Computed values

compound  symmetry  case  method  remark  result
baddeleyite-type HfO2  -  substitutional Sr impurity at the Hf site paired with interstitial Li, q = -1  r2SCAN  -  Bader effective charge of an individual O atom at a distance of 4.3 Å from the defect center -1.28 e; Bader effective charge of an individual Hf atom at a distance of 4.6 Å from the defect center 2.61 e; Bader effective charge of an individual O atom at a distance of 6.5 Å from the defect center -1.35 e
unsupported 6-cation-layer Hf0.5Zr0.5O2 (-111) slab cleaved from the monoclinic P21/c phase  -  alternating Hf and Zr layers, bare, 2 Sc and 1 V_O per 44 Å² cell with Sc substituted for Hf, dopants in the second cation layer  r2SCAN+rVV10  not checked against measurements; includes a move of the O vacancy to the surface; the k-mesh can miss a band edge  ionization energy (IE) on the side nearer the dopant atoms 6.14 eV; energy from the valence band maximum to the vacuum level at the far face 6.82 eV; electron affinity χ on the dopant side 2.26 eV; electron affinity Eea of the film face away from the dopants 2.94 eV; calculated energy gap (counting any surface states) 3.88 eV
NH2/H-terminated AlN(10-10) (one NH2 on each top-layer Al, one H on each top-layer N)  -  C atom (in C2H8AlN2; bonded to 3 H and C) of the adsorbed product of the step N-AlEt2* + N2H4 → N-AlEt(NHNH2)* + C2H6 (earlier: AlEt3 monomer binds at N-H and loses Et as C2H6), 1.08 nm⁻² coverage  HSE06 ΔSCF on r2SCAN+rVV10 geometries  not checked against measurements; the product may have lower forms  ΔBE(C 1s) vs. C bonded to 3 H and C in AlEt3(g) -1.41 eV
F/4H-SiC(11-20) at 3.7 F per nm², starting from the bare surface  -  periodic surface cell, 1.07 nm² in area  RPBE//r2SCAN+rVV10  r2SCAN+rVV10 missed its lab check on level shifts  surface-modification-induced change in vacuum level relative to the electrostatic potential at the slab center 0.66 eV
amorphous In-Ga mixed oxide with a molar In-to-Ga ratio of 3:1  -  In atom (bonded to 5 O; to 6 O without the defect; 3.83 Å from the defect) at interstitial H (charge +1; as a hydroxyl; nearest metals Ga at 2.2 Å, In at 2.6 Å, In at 3.0 Å, Ga at 3.1 Å and In at 3.2 Å)  HSE06 on r2SCAN geometries  such values missed their lab check, which had only other elements; a learned potential made the glass  quadrupole coupling constant C_Q of ¹¹⁵In 221 MHz
Ta substituting for Sc at the Σ5 (310)[001] symmetric tilt grain boundary in L12 Al3Sc  -  1.89 solute atoms per nm²  r2SCAN  -  closest Ta-Al approach 2.78 Å; closest Ta-Sc approach 3.39 Å; normal expansion relative to the clean grain boundary -0.05 Å
amorphous phase of In-Ga-Zn-O with 2:1:1 cation stoichiometry  -  Zn atom (bonded to 4 O and 1 H; to 4 O without the defect; 2.07 Å from the defect) at an O vacancy holding one H (charge -1; as H on metal; the missing O was bonded to 1 Ga and 2 Zn; nearest metals Zn at 1.6 Å, Ga at 1.6 Å, Zn at 2.6 Å, Zn at 2.7 Å and Zn at 3.4 Å)  HSE06 on r2SCAN geometries  such values missed their lab check; a learned potential made the glass; it may ionize in a larger cell; metals trap two of the electrons, and in HSE06 such forms are almost never as stable as charge +1; the sign means little, as η is near 1  ⁶⁷Zn quadrupolar coupling constant C_Q 16.9 MHz
vapor-phase SiCl2 insertion into a bond of Sn(CH3)4 producing Sn(SiCl2CH3)(CH3)3  -  -  r2SCAN-D4//ωB97X-D3(BJ)  the same calculation in ωB97M-V missed its lab check on activation energies  activation enthalpy at 298 K relative to the separated reactants on the singlet surface 27.9 kJ mol⁻¹
bare Ru(10-10)  -  ordered monolayer of the amine C4H11N (R-NH2 → RNH2*, R = butyl), 4.36 molecules per nm², 1 per cell  r2SCAN+rVV10 on rev-vdW-DF2 geometries  not checked against measurements  reaction energy per molecule relative to the uncoated surface and gas-phase molecules (negative = favorable) -1.64 eV; bare-surface work function Φ0 4.84 eV
monoclinic HfO2(001) between TaN(001) electrodes  -  N atom (bonded to 1 Al at 1.86 Å and 3 Ta at 2.11 to 2.34 Å; bonded to the added Al; in the electrode's outer plane) at Al on Ta's site (0.3 Å outside the electrode's outer plane) in a stack  LAK ΔSCF on r2SCAN geometries  atoms' shifts narrowly missed their lab check; one small model of the interface; the stack has a lower, rebuilt form; includes a wider rearrangement of the stack  N 1s BE (vs. EF, calibrated to one measured line) 396.58 eV; N 1s XPS peak shift on the binding-energy scale, measured from the mean position inside the defect-free electrode -1.06 eV
amorphous Ga-Zn mixed oxide with a molar Ga-to-Zn ratio of 5:1  -  O atom (neighbours Ga at 1.83 Å (which has 4 O), Ga at 1.87 Å (4 O), Ga at 1.89 Å (5 O)), defect-free quenched configuration #8  HSE06 ΔSCF on r2SCAN geometries  not checked against measurements; a learned potential made the glass  O 1s core-level binding energy shift relative to the O average in the defect-free film 0.56 eV
amorphous phase of In-Ga-Zn-O with 1:3:6 cation stoichiometry  -  O atom (bonded to 4 Zn at 2.02 to 2.06 Å), defect-free quenched configuration #8  r2SCAN  such values missed their lab check; a learned potential made the glass  ¹⁷O QCC (C_Q) -1.48 MHz; asymmetry parameter of the nuclear quadrupole interaction 0.72
a-SrTiO3  -  reaction Sr-O + H2 → Sr-H + H-O of one molecule with one Sr-O bond, for one 2.54 Å bond chosen for a low-energy transition state, attacked Sr bonded to 7 O, leaving O bonded to 1 Ti and 3 Sr at 100°, 104° and 146° to that bond  r2SCAN+rVV10  this method missed its lab check on reaction energies; a learned potential made the glass; other bonds change too; the search is unsure in glasses with a metal; reducing the cations instead may be far more favourable; the attacked bond doesn't fully break  energy of reaction from the separated gas molecule and glass, negative when energetically favored 0.23 eV
O vacancy with added H and OH near the interface of SiO2 on the polar faces of 4H-SiC  -  0.9 Å from interface 1 on the amorphous SiO2 side, Si-face (0001) 4H-SiC/SiO2 interface  HISS  one site in one model; a lower structure may be missing; the same calculation in HSE06 missed its lab check  +2/+1 CTL referenced to the 4H-SiC VBM 1.28 eV; +1/0 CTL referenced to the 4H-SiC VBM 2.60 eV
β-Ga2O3  C2/m, #12  substitutional Te impurity at the O site, +1 charge state, spin-1/2, at the O site with 3 Ga neighbors at an average distance of 1.91 Å, near-Cs symmetry  DD-PBE0 on HSE06 geometries  this charge is never the stable one  total spin-up minus spin-down population of the Ga atoms 0.07 electrons; total spin-up minus spin-down population of the O atoms 0.37 electrons; total spin-up minus spin-down population of the Te atoms 0.56 electrons
bare bixbyite Sc2O3(111)  -  ligand transfer O* + SO2Cl2 → O-SO2Cl* + Cl*, which hands Cl to a top Sc atom (originally bonded to 5 O), 1.67 nm² cell  r2SCAN+rVV10  the ligand ends on another atom  reaction ZPE change, ΔZPE_rxn (product minus separated reactants) 0.05 eV
aqueous cleavage of the Si-C bond of SiF3-C≡CH (a cluster model of a low-k film, as made or after a plasma) by OH⁻  -  microsolvated by 3 extra waters, 1 mol/L etchant, associative route  PBE0-D3(BJ)/SMD//B3LYP-D4  this method missed its lab check; in ωB97M-V/SMD it lies below a neighboring minimum, so is no barrier from that side  ΔG‡ of TS3 (step with 2 H transfers) with respect to the separated reactants at 25 °C -19.4 kJ mol⁻¹
amorphous In-Ga-Zn oxide (In:Ga:Zn = 3:2:1)  -  O atom (bonded to 2 In and 2 Ga; 2.74 Å from the defect) at interstitial H (charge +1; as a hydroxyl; nearest metals Ga at 2.4 Å, Ga at 2.6 Å, Ga at 2.6 Å, In at 2.6 Å and In at 2.9 Å)  HSE06 on r2SCAN geometries  such values missed their lab check; a learned potential made the glass  ¹⁷O QCC (C_Q) -2.41 MHz
the reaction SiH2Cl2* → SiHCl2* + H* on Si-terminated PtSi(011) (axes b < a < c) precovered with 5.1 F per nm²  -  1.58 nm² cell  r2SCAN+rVV10//rev-vdW-DF2  the same calculation in rev-vdW-DF2 missed its lab check on clean surfaces' barriers; it binds differently on the clean surface  ΔEa,app (covered − clean), with gas-phase reference states 0.14 eV
alpha-Al2O3  R-3c  Ta on Al's site, neutral, 2 unpaired electrons, 1e20 defects/cm³, averaged over directions  PBEsol (partly with r2SCAN force constants) + T-matrix and Boltzmann transport  the same calculation in r2SCAN missed its lab check; leaves out scattering by the defect's spin or reorientation; may not be converged in the phonon mesh; sensitive to a small gap between the defect's levels  loss of lattice thermal conductivity (LTC) at 300 K 37 %; thermal resistivity increment ΔW (300 K) 16 m K/kW
amorphous In-Zn oxide (In:Zn = 5:1)  -  O atom (bonded to 3 In; 3.25 Å from the defect) at an O vacancy with one H 3.7 Å away (charge -1; as H on metal; the missing O was bonded to 3 In; the metals nearest to the vacant site are In at 1.9 Å, In at 2.0 Å, In at 2.4 Å, In at 2.7 Å and Zn at 4.0 Å)  r2SCAN  such values missed their lab check; a learned potential made the glass; the structure isn't a minimum in HSE06; it may ionize in a larger cell; metals trap two of the electrons, and in HSE06 such forms are almost never as stable as charge +1  ¹⁷O QCC (C_Q) 5.04 MHz; asymmetry parameter of the nuclear quadrupole interaction 0.55
rutile GeO2  P42/mnm  Al on Ge's site next to Si on Ge's site, charge 0, spin 1/2, about Cs symmetry, nucleus: O with 2 Ge at 1.85 to 1.87 Å and 1 Al at 1.91 Å, 2.7 Å from the atom with the most spin, mean of 2 alike  PBEsol on HSE06 geometries  -  isotropic ¹⁷O HFCC -2.37 MHz; A_dip(¹⁷O) (A∥ = A_iso + 2A_dip) -6.13 MHz; electric quadrupole interaction constant eQV_zz/h of O-17 6.25 MHz; integrated spin magnetization in the atom's Voronoi volume 0.037 electrons
individual Bi atom on the (111) surface of Pd  -  -  transition-state theory on RPBE with PBEsol's prefactor  the same calculation in r2SCAN+rVV10 missed its lab check on barriers; the slab's magnetism may be an artefact  per-path rate constant for hopping in the lowest-barrier direction at 25 °C 2.6e+10 s⁻¹; per-path rate constant for hopping in the lowest-barrier direction at 100 °C 6e+10 s⁻¹
HfCpCl2 adsorbed on Si-terminated HfSi(210) (axes b < c < a)  -  -  rev-vdW-DF2  -  closest Hf(ads)–Si(surf) contact 2.68 Å; shortest adsorbate-surface Hf-Hf bond length 3.48 Å; closest Cl(ads)–Hf(surf) contact 2.57 Å; longest Hf-C bond length in the adsorbate 2.51 Å; longest C-C bond length in the adsorbate 1.43 Å; longest Hf-Cl bond length in the adsorbate 2.51 Å